Computed values

1. cubic TiFe4Ir (space group F-43m): PBEsol+DMFT maximum long-time d-shell magnetic moment in the paramagnetic phase 1.130 μ_B, largest equal-time local magnetic moment of any d shell 2.054 μ_B, quasiparticle mass renormalization 2.568
2. PuRh2Si2 (space group I4/mmm), +3% biaxial strain in the (100) plane, other dimensions held: rVV10 (remark: not the ground state) N(E) within ~0.2 eV of EF 1.162 states/eV per atom, spin polarisation in the vicinity of the Fermi level 62.71 %, highest spin magnetic moment among all atomic sites 5.094 μ_B
3. hexagonal Ti6CoS2 (space group P-62m): SevenNet-l3i5 (machine-learned potential) C44 59.61 GPa, ν_VRH 0.368, isotropic aggregate VP 6.052 km/s, transverse elastic wave velocity in the polycrystal 2.763 km/s, elastic-constant Debye temperature TD 381.6 K
4. trigonal In3Ga3P2As4 (space group P3m1): GGA-PBEsol polycrystalline shear modulus in the Voigt-Reuss-Hill approximation 33.74 GPa, modulus of elasticity (Hill average) 86.02 GPa, C11 111.4 GPa, C12 44.76 GPa, C13 31.29 GPa, C33 135.4 GPa
5. rhombohedral HfTa3Nb3C7 (space group R3m), at a pressure of 5 GPa: r²SCAN relative volume change -1.534 %
6. orthorhombic In5GaP5Sb (space group Pmm2): MACE-MPA-0 (machine-learned potential) lowest ω_opt(Γ) (< 0 if imaginary) 38.21 1/cm
7. cubic Ni4AgSe8 (space group F-43m): HSE N(E) within ~0.4 eV of EF 0.413 states/eV per atom
8. tetragonal MgFePd6 (space group P4/mmm), under biaxial strain of +2% in the (001) plane: HSE calculated energy gap 0.00 eV